Computed values

Ba2CuMoO6 (Cmc21) | r²SCAN+U (remark: the magnetic order is undecided) | maximum on-site magnetic moment: 0.66 μ_B | magnetization: 0.08 T | energy of the lowest non-ferromagnetic order relative to the ferromagnetic state: 0.0 meV per magnetic atom